Simulation summary

## potassium lanthanum gold oxide (KLaAu₄O₈) (I4̄, no. 82)
DFT (PBEsol) results
volume: 14.0 Å³/atom

## Li₃Ti₂SbO₆ (C2/m, no. 12)
DFT (PBE) results
magnetic moment: 0.17 μB/atom